bare Ru(0001), dimethylbis(methylcyclopentadienyl)hafnium adsorbed on a full inhibitor layer of butanethiol (bound by BuSH → C4H9S* + ½ H2; 5.7 per nm²), less one molecule per cell,, 1.57 nm² cell by rev-vdW-DF2//r2SCAN+rVV10 (remark: not checked against measurements) => adsorption energy of the intact molecule, negative when bound -0.63 eV
a-HfO2 with a surface OH coverage of 6.7 per nm², reaction [C4H9S]* + HfCpCl3 → Cl* + [C4H9S]Hf(C5H5)Cl2 (HfCpCl3 = trichloro(cyclopentadienyl)hafnium) at a full inhibitor layer of butanethiol (bound by BuSH + OH* → C4H9S* + H2O; 3.3 per nm²), less one molecule per cell,, 1.19 nm² periodic slab model by optB88-vdW//r2SCAN+rVV10 (remark: not checked against measurements; an unconfirmed saddle; one patch of a glass that a learned potential made) => apparent barrier (transition state vs. separated reactants) -0.32 eV, activation barrier from the adsorbed state 1.23 eV
a-SiO2 with a surface OH coverage of 4.1 per nm², reaction O-[C3H9Si]* + Cu(hfac)2 → O-Cu(hfac)* + [C3H9Si]hfac (Cu(hfac)2 = bis(hexafluoroacetylacetonato)copper) at a full inhibitor layer of (dimethylamino)trimethylsilane (bound by SiMe3(NMe2) + H* → SiC3H9* + C2H7N; 2.8 per nm²), less one molecule per cell,, 1.45 nm² periodic slab model by rev-vdW-DF2//r2SCAN+rVV10 (remark: not checked against measurements; from a constrained structure, not a true saddle; one patch of a glass that a learned potential made; the slab has a lower form) => apparent barrier (transition state vs. separated reactants) 1.56 eV, activation barrier from the adsorbed state 2.40 eV
native-oxide model for ruthenium consisting of a disordered RuO2 layer on Ru(0001) with 3.8 OH per square nanometre, reaction HfCp2Cl2 → Hf(C5H5)Cl2* + C5H5* (with further changes of bonds; HfCp2Cl2 = dichlorobis(cyclopentadienyl)hafnium), 1.57 nm² periodic slab model by rev-vdW-DF2//r2SCAN+rVV10 (remark: r2SCAN+rVV10 missed its lab check on barriers; a lower path may exist; includes a rearrangement of the surface; its electronic state is in doubt; one patch of a glass that a learned potential made; other bonds change too) => activation barrier from the adsorbed state 1.04 eV